At the r²SCAN level, FrLi(NH2)2 (P6222) shows a mean Bader charge (Fr) of 0.81 e, a mean Bader charge (Li) of 0.89 e, a mean Bader charge (N) of -1.38 e and a mean Bader charge (H) of 0.26 e. According to r²SCAN, Pd2Au2Zn5 (P-1) has a mean Bader charge (Pd) of -0.45 e, a mean Bader charge (Au) of -0.61 e and a mean Bader charge (Zn) of 0.42 e. At the r²SCAN level, CaAg7Al5 (Imm2) shows a mean Bader charge (Ca) of 1.40 e, a mean Bader charge (Ag) of -0.75 e and a mean Bader charge (Al) of 0.77 e. At the r²SCAN level, Sr8PdAg2 (C2/m) shows a mean Bader charge (Sr) of 0.93 e, a mean Bader charge (Pd) of -2.72 e and a mean Bader charge (Ag) of -2.37 e. According to r²SCAN, Pd3Sn2Te2 (P21/c) has a mean Bader charge (Pd) of -0.39 e, a mean Bader charge (Sn) of 0.67 e and a mean Bader charge (Te) of -0.09 e. According to r2SCAN+U, Ba2ThPuO6 (C2/m) has a mean Bader charge (Ba) of 1.56 e, a mean Bader charge (Th) of 2.68 e, a mean Bader charge (Pu) of 2.42 e and a mean Bader charge (O) of -1.37 e. According to r²SCAN, Co3Ga (Pmmn) has a mean Bader charge (Co) of -0.06 e and a mean Bader charge (Ga) of 0.17 e. At the r²SCAN level, EuCo2Ga3 (Cmcm) shows a mean Bader charge (Eu) of 1.26 e, a mean Bader charge (Co) of -0.32 e and a mean Bader charge (Ga) of -0.21 e. According to r²SCAN, V4W4Mo (I4/mmm) has a mean Bader charge (V) of 0.51 e, a mean Bader charge (W) of -0.49 e and a mean Bader charge (Mo) of -0.08 e. At the r2SCAN+rVV10 level, C2H3InO5 (I-42d) shows a mean Bader charge (In) of 2.07 e, a mean Bader charge (H) of 0.30 e, a mean Bader charge (C) of 1.68 e and a mean Bader charge (O) of -1.27 e. According to r2SCAN+U, Ba4Co6F19 (C2) has a mean Bader charge (Ba) of 1.75 e, a mean Bader charge (Co) of 1.41 e and a mean Bader charge (F) of -0.81 e. At the r²SCAN level, NbPt2Cu (Pmmn) shows a mean Bader charge (Nb) of 1.62 e, a mean Bader charge (Pt) of -0.87 e and a mean Bader charge (Cu) of 0.11 e. At the r²SCAN level, HfPdIn5 (P4/mmm) shows a mean Bader charge (Hf) of 1.15 e, a mean Bader charge (Pd) of -0.80 e and a mean Bader charge (In) of -0.07 e. According to r²SCAN, ThNbC2 (Pnma) has a mean Bader charge (Th) of 2.02 e, a mean Bader charge (Nb) of 1.71 e and a mean Bader charge (C) of -1.87 e. According to r2SCAN+rVV10, Rb2Se2S (Cmc21) has a mean Bader charge (Rb) of 0.80 e, a mean Bader charge (Se) of -0.59 e and a mean Bader charge (S) of -0.41 e. At the r2SCAN+rVV10 level, Na4MnNp3Se8 (R-3m) shows a mean Bader charge (Na) of 0.86 e, a mean Bader charge (Mn) of 1.20 e, a mean Bader charge (Np) of 1.83 e and a mean Bader charge (Se) of -1.27 e.